Computed values

SrMg2Au4Al [R-3m] by r²SCAN => bare conduction-electron plasma energy E_p 5.11 eV, minimum Drude plasma frequency over polarization directions 3.86 eV, localized surface plasmon resonance quality factor −ε_1/ε_2 at 633 nm 0.31, percentage of solar radiation absorbed by an opaque slab 31 %, daylight transmission at 10 nm thickness 20 %, bandwidth of hyperbolic dispersion 0.00 eV
LaNi2Ge3 [I4/mmm] by r²SCAN => bare conduction-electron plasma energy E_p 3.98 eV, minimum Drude plasma frequency over polarization directions 2.55 eV, lowest-energy plasmon 15.24 eV, localized surface plasmon resonance quality factor −ε_1/ε_2 at 633 nm 0.01, percentage of solar radiation absorbed by an opaque slab 44 %, daylight transmission at 10 nm thickness 33 %
Mo2C [Pbcn] by r²SCAN => bare conduction-electron plasma energy E_p 4.64 eV, minimum Drude plasma frequency over polarization directions 4.10 eV, percentage of solar radiation absorbed by an opaque slab 37 %, daylight transmission at 10 nm thickness 16 %, bandwidth of hyperbolic dispersion 0.00 eV, mean imaginary part of the interband dielectric function from 800 to 2500 nm 53
ScHfZr2 [R3m] by r²SCAN => bare conduction-electron plasma energy E_p 3.74 eV, minimum Drude plasma frequency over polarization directions 2.54 eV, lowest-energy plasmon 15.90 eV, localized surface plasmon resonance quality factor −ε_1/ε_2 at 633 nm 0.16, percentage of solar radiation absorbed by an opaque slab 39 %, daylight transmission at 10 nm thickness 24 %
intermetallic CaY2Al6 [P6/mmm, #191] by r²SCAN => bare conduction-electron plasma energy E_p 4.59 eV, minimum Drude plasma frequency over polarization directions 4.05 eV, lowest-energy plasmon 14.10 eV, percentage of solar radiation absorbed by an opaque slab 43 %, daylight transmission at 10 nm thickness 20 %, bandwidth of hyperbolic dispersion 0.00 eV
intermetallic TaRhAu [Imm2, #44] by r²SCAN => bare conduction-electron plasma energy E_p 3.48 eV, minimum Drude plasma frequency over polarization directions 2.57 eV, lowest-energy plasmon 12.64 eV, percentage of solar radiation absorbed by an opaque slab 50 %, daylight transmission at 10 nm thickness 18 %, bandwidth of hyperbolic dispersion 0.00 eV
TaPt2Cu2 [C2/m] by r²SCAN => bare conduction-electron plasma energy E_p 4.03 eV, minimum Drude plasma frequency over polarization directions 2.46 eV, lowest-energy plasmon 15.26 eV, percentage of solar radiation absorbed by an opaque slab 45 %, daylight transmission at 10 nm thickness 17 %, bandwidth of hyperbolic dispersion 0.00 eV
intermetallic Ba3Pt3Zn [Cmcm, #63] by r²SCAN => bare conduction-electron plasma energy E_p 2.64 eV, minimum Drude plasma frequency over polarization directions 1.92 eV, lowest-energy plasmon 10.17 eV, percentage of solar radiation absorbed by an opaque slab 51 %, daylight transmission at 10 nm thickness 36 %, bandwidth of hyperbolic dispersion 0.00 eV